DFT results

compound  system  functional  remark  result
H3O⁺-promoted hydrolysis of the Si–N bond of the Si3N4 model cluster SiF3-N(SiH3)2 in water  with 2 extra explicit water molecules and 1 M etchant, via an associative route  r2SCAN-D4/SMD//B3LYP-D4  this method missed its lab check; in ωB97M-V/SMD it lies below a neighboring minimum, so is no barrier from that side  Gibbs free energy of TS3 (H transfer) relative to the separated reactants at 25 °C 29.1 kJ mol⁻¹
TaO(OH)2-NHTaO(OH)2 + HO2⁻ in water, Ta-N cleavage with the O-O bond of HO2⁻ preserved (cluster model of the oxidized surface of a nitride of Ta)  extra explicit waters: 3, etchant: 1 M, path: new group binds to the metal first  PBE0-D3(BJ)/SMD//B3LYP-D4  this method missed its lab check; in ωB97M-V/SMD it lies below a neighboring minimum, so is no barrier from that side; includes the metal's uptake of water; the metal may hold too few waters; forms with a further bridge, which can be much lower, were left out  Gibbs free energy of TS3 (H transfer) relative to the separated reactants at 25 °C -164.0 kJ mol⁻¹
silicon–silicon bond cleavage of SiH3–SiH3 by F⁻ in water, modelling silicon  with 2 extra explicit water molecules and 1 M etchant, via an associative route  PBE0-D3(BJ)/SMD//B3LYP-D4  this method missed its lab check; no saddle was found, so a constrained structure stands in for it  Gibbs energy ΔG of transition state 3 (silicon–oxygen bond formation) at 25 °C with respect to the reactants at infinite separation 83.6 kJ mol⁻¹
wet-etch scission of the Si-N bond in the silicon oxynitride cluster Si(OSiH3)2(NH2)-NHSiH3 by 2 × HF  explicit solvation by 3 extra waters, 1 molar etchant in preassociated form, associative channel  PBE0-D3(BJ)/SMD//B3LYP-D4  this method missed its lab check; in ωB97M-V/SMD it lies below a neighboring minimum, so is no barrier from that side  Gibbs energy ΔG of transition state 3 (silicon–fluorine bond formation) at 25 °C with respect to the reactants at infinite separation -7.4 kJ mol⁻¹; ΔG‡ of TS4 (Si–N bond scission) measured from the separated reactants at 25 °C -40.9 kJ mol⁻¹